Computed values

Cu3MgV4O14 (space group P1), pair: Cu Mg | PET-OMATPES, in a cluster expansion on structures that the potential relaxed and DFT didn't (remark: not scaled to DFT) | share of antisites at 1000 K by a learned potential's cluster expansion, scaled to DFT: 75 % | ordering energy by a learned potential's cluster expansion, scaled to DFT: 0.0 meV per atom